DFT results

Q: What does ωB97M-V/C-PCM//B3LYP-D4 give for SiF(SiH3)3 + H2O2 → SiF(SiH3)2(OSiH3) + H2O (in water) (1 M in pure H2O, no dissociation, no explicit solvent waters) (remark: checked against only a few measurements)?
A: The Gibbs energy of reaction at 25 °C is -520.0 kJ/mol.

Q: What does r2SCAN give for an O atom (bonded to 3 In and 1 Zn; 2.62 Å from the defect) at an O vacancy holding two H (charge +2; as one H on metal and a hydroxyl; the missing O was bonded to 3 In and 1 Ga; nearest metals Ga at 1.8 Å, In at 2.3 Å, In at 2.3 Å, In at 2.3 Å and In at 3.5 Å) in amorphous oxide with a metal composition of In:Ga:Zn = 5:1:3 (remark: not checked against measurements; a learned potential made the glass; without the cell's charged background, about 0.2 eV higher per unit of positive charge; with the core hole its sign may differ)?
A: The initial-state O 1s binding-energy shift (relative to its element's mean in the defect-free film) is 0.09 eV and the initial-state O 1s binding-energy shift (relative to the same atom without the defect) is 0.28 eV.

Q: What does r2SCAN-D4//ωB97X-D3(BJ) give for the gas-phase dissociative electron attachment e⁻ + IMe → C5H7N2⁻ (SMILES [CH2]n1[c-][n+](C)cc1) + H (parent molecule: 1,3-dimethylimidazol-2-ylidene) (remark: not checked against measurements)?
A: The thermochemical threshold energy at 0 K is 3.66 eV.

Task: estimate the r2SCAN+rVV10 result for one Nb atom on free-standing pristine monolayer 1H-WSe2 (where it lands) (remark: this method missed its lab check).
Answer: distance from the sheet's mid-plane 3.17 Å

Q: What does LC-ωPBE-D3(BJ)/SMD//B3LYP-D4 give for the aqueous oxidation of the Si-H bond of SiH(GeH3)F-H (a cluster model of SiGe) by peracetic acid (3 further explicit waters, etchant at 1 mol/L, multistep oxidation) (remark: this method missed its lab check; the change with temperature is unreliable)?
A: The log10 of the Eyring rate per bond in s⁻¹ (80 °C, 1 mol/L of etchant) is -4.0.

Q: What does a collision-limit estimate on r2SCAN-D4//PBE0-D3(BJ) give for the gas-phase reaction ReO3(OMe) → ReO3 + OMe (remark: not checked against measurements)?
A: The log10 of an upper bound on the high-pressure rate constant in s⁻¹ (200 °C) is -25.4, the log10 of an upper bound on the high-pressure rate constant in s⁻¹ (300 °C) is -17.7 and the log10 of an upper bound on the high-pressure rate constant in s⁻¹ (400 °C) is -12.3.

Q: What does HSE06 (relaxed in HSE06) give for H interstitial in 3:1:1 (In:Ga:Zn) amorphous In-Ga-Zn oxide (sample-averaged) (remark: a learned potential made the glass; the activation energy is too high, to judge by measurements)?
A: The long-range migration barrier from the deepest site (charge +1) is 1.37 eV.

Q: What does r2SCAN-D4//ωB97X-D3(BJ) give for gaseous SiF2(NHtBu) (name: (tert-butylamido)difluorosilicon) (remark: not checked against measurements)?
A: The vertical ionization energy is 8.20 eV, the adiabatic ionization energy is 7.12 eV, the vertical electron affinity is 0.69 eV, the adiabatic electron affinity is 1.51 eV and the anion vertical detachment energy is 2.32 eV.

Task: estimate the ωB97M-V//PBE0-D3(BJ) result for the gas-phase reaction TaCl4(OPh) → TaCl4 + OPh (remark: not checked against measurements).
Answer: bond dissociation enthalpy at 298 K 299.6 kJ/mol, Gibbs energy of reaction at 298 K and 1 bar 245 kJ/mol, Gibbs energy of reaction at 500 K and 1 bar 206 kJ/mol and Gibbs energy of reaction at 700 K and 1 bar 168 kJ/mol

Q: What does optB88-vdW//rev-vdW-DF2 give for the elementary step CH3C(CH3)N* + O* → CH3C(CH2)N* + OH* on Mo(111) (remark: the same calculation in rev-vdW-DF2 missed its lab check)?
A: The activation barrier from the separately adsorbed reactants is 0.78 eV.

Task: estimate the RPBE//r2SCAN+rVV10 result for the reaction O(surface) + H2S(g) → S(surface) + H2O(g) on initially bare anatase TiO2(101), after replacing 1.7 O per nm² by S (1.16 nm² surface cell) (remark: not checked against measurements).
Answer: mean reaction energy (from zero up to this coverage) 0.38 eV and mean reaction energy (from 0.9 per nm² up to this coverage) 0.39 eV

Task: estimate the RPBE//rev-vdW-DF2 result for the reaction I2* → 2 I* on Al/Rh-terminated RhAl(110) (remark: no saddle, as the path falls straight to the products; a reactant or product has no intact minimum).
Answer: energy of the proposed path's top relative to the gas-phase reactant -2.06 eV

Q: What does PBEsol (partly with r2SCAN force constants) + T-matrix and Boltzmann transport give for a Li-for-Si substitution (LiSi) in 4H-SiC (P6_3mc) (1×10²⁰ cm⁻³ defects of charge -3 on quasi-cubic Si sites of the 4H lattice, mean over crystal directions, ignoring scattering by free carriers) (remark: the same calculation in r2SCAN missed its lab check on dopants that give free carriers; the defect's scattering is probably a little low)?
A: The reduction of the lattice thermal conductivity at 300 K is 38 % and the added thermal resistivity at 300 K is 1.4 m K/kW.

Q: What does PBE0-D3(BJ)//ωB97X-D3(BJ) give for the reaction TiF(NH3)(g) + e⁻ → Ti(NH3)⁺(g) + F(g) + 2e⁻ (remark: not checked against measurements; a ground state's spin is unsure)?
A: The thermochemical threshold energy at 0 K is 11.33 eV.

Q: What does HSE06 on r2SCAN geometries give for a Ga atom (bonded to 5 O; to 4 O without the defect; 3.31 Å from the defect) at an O vacancy (charge +2; the missing O was bonded to 1 In, 1 Ga and 1 Zn; nearest metals Zn at 2.4 Å, In at 2.5 Å, Ga at 2.8 Å, Zn at 3.1 Å and Zn at 3.3 Å) in amorphous oxide with a metal composition of In:Ga:Zn = 1:3:2 (remark: such values missed their lab check; a learned potential made the glass)?
A: The quadrupole coupling C_Q of ⁷¹Ga is 19.3 MHz.

Q: What does HSE06+rVV10 on r2SCAN+rVV10 geometries give for one Mn atom on free-standing monolayer 1H-MoSe2 with a vacancy of one Mo and all its six Se neighbours (remark: not checked against measurements; the empty opening is metastable; leaving the opening costs more; a lower state that displaces an atom of the sheet isn't counted)?
A: The barrier to pass through the sheet from its deepest site is 0.59 eV.

Task: estimate the RPBE//r2SCAN+rVV10 result for the reaction C6H6N* + H2O → aniline + OH* at a full inhibitor layer of aniline (bound by aniline → C6H6N* + ½ H2; 2.0 per nm²) on bare Co(0001) surface (1.47 nm² supercell) (remark: r2SCAN+rVV10 missed its lab check on layers' densities and losses; an unconfirmed saddle; includes a rearrangement of the surface; the reference surface isn't in its lowest form; the saddle covers only part of the step; the top comes before the co-reactant splits).
Answer: activation barrier (from the adsorbed state) 0.05 eV

Q: What does r2SCAN give for Zr on Si's site in ZrSi (Cmcm)?
A: The relaxation volume (96-site supercell) is 14.4 Å³ and the Bader charge of the antisite Zr atom is 0.16 e.

Q: What does r2SCAN+rVV10 give for iPrOH adsorbed on bare TiN(111), ending in Ti (not dissociated, surface concentration 1.08E14 cm-2) (remark: the slab's magnetism is unchecked; the slab's magnetism is probably much exaggerated; at best metastable, as a reacted form is lower in r2SCAN+rVV10)?
A: The deformation energy of the surface is 0.04 eV, the deformation energy of the adsorbate is 0.11 eV, the interaction energy of the deformed adsorbate and surface is -1.42 eV and the nonlocal dispersion term of the adsorption energy is -0.36 eV.

Task: estimate the r2SCAN+rVV10 result for tetrakis(dimethylamido)zirconium adsorbed on a full inhibitor layer of (dimethylamino)trimethylsilane (bound by SiMe3(NMe2) + H* → SiC3H9* + C2H7N; 2.8 per nm²), less one molecule per cell, on a-SiO2 (4.1 OH/nm²) (1.45 nm² supercell) (remark: one patch of a glass that a learned potential made; the slab has a lower form).
Answer: shortest distance from the molecule's H to the surface's Si 2.93 Å, height of the precursor's Zr above the undisturbed layer's top heavy atom 1.9 Å and net Bader charge of the adsorbed molecule 0.02 e

Q: What does harmonic transition-state theory on r2SCAN+rVV10//rev-vdW-DF2 give for the reaction Ru(cymene)(tmm)* → Ru(CH2C(CH)CH2)(cymene)* + H* on Ru(0001) precovered with 5.0 H per nm² (1.59 nm² cell, cymene: p-cymene, tmm: trimethylenemethane) (remark: the same calculation in rev-vdW-DF2 missed its lab check on clean surfaces' barriers; the search may have missed a lower arrangement of the layer; may be too fast, as any rise to the separated fragments isn't counted)?
A: The log10 of the forward rate constant in s⁻¹ (200 °C) is 6.6, the log10 of the forward rate constant in s⁻¹ (300 °C) is 7.8 and the log10 of the forward rate constant in s⁻¹ (400 °C) is 8.7.

Q: What does r2SCAN give for an O atom (bonded to 2 In and 1 Ga; 3.96 Å from the defect) at interstitial H (charge -1; as a hydroxyl; nearest metals In at 2.5 Å, Ga at 2.5 Å, In at 2.6 Å, In at 2.6 Å and In at 2.9 Å) in amorphous In-Ga oxide (In:Ga = 2:1) (remark: not checked against measurements; a learned potential made the glass; it may ionize in a larger cell; metals trap two of the electrons, and in HSE06 such forms are almost never as stable as charge +1; includes a lasting rearrangement of the glass; without the cell's charged background, about 0.2 eV higher per unit of positive charge; with the core hole its sign may differ)?
A: The initial-state O 1s binding-energy shift (relative to its element's mean in the defect-free film) is -0.52 eV and the initial-state O 1s binding-energy shift (relative to the same atom without the defect) is -0.01 eV.

Q: What does r2SCAN+rVV10 with PBEsol's Born charges and ε∞ give for a perovskite cell of 8 SrHfO3 units with 1 of its strontium atoms replaced by magnesium (stress-free, space group Pm, pseudocubic axes a ≤ b ≤ c, single domain at 0 K and fixed strain) (remark: not checked against measurements)?
A: The permittivity between fields of ±1 MV/cm (along c) is 25.0, the polarization induced by 1 MV/cm (along c) is 2.12 μC/cm² and the energy density stored at 1 MV/cm (along c) is 1.06 J/cm³.

Task: estimate the B2GP-PLYP-D3(BJ)//ωB97X-D3(BJ) result for gaseous HfCl(NH3)⁺ (singlet, cation of: amminechlorohafnium).
Answer: electronic energy of the triplet relative to the singlet 0.26 eV